DFT results

Crystal & System & Functional & Remark & Result \\
\hline
monoclinic HfO2 & point defect Co_{Hf}, charge +1, spin 1, about C1 symmetry, nucleus: O with 1 Co at 1.89 Å and 3 Hf at 2.18 to 2.30 Å, 1.89 Å from the atom with the most spin & HSE06 & a lower, rearranged state exists; the ground state is unsure & isotropic ¹⁷O hyperfine constant A_iso 4.35 MHz; b(¹⁷O) in A∥ = a + 2b 6.67 MHz; ¹⁷O quadrupolar coupling constant C_Q -6.86 MHz; η_EFG 0.13; net unpaired spin inside the atomic Voronoi polyhedron -0.081 electrons; s-orbital spin population in the atom's PAW sphere -0.002 electrons \\
alpha-quartz O2Si & nearest-neighbor P_{Si}–F_{O} pair, charge +1, spin 1/2, about C1 symmetry, nucleus: O with 2 Si at 1.61 to 1.62 Å, 3.32 Å from the atom with the most spin & r2SCAN on HSE06 geometries & this charge is never the stable one; in a test radical the isotropic part was over 25% off the all-electron value & isotropic ¹⁷O hyperfine constant A_iso -3.53 MHz; b(¹⁷O) in A∥ = a + 2b -1.19 MHz \\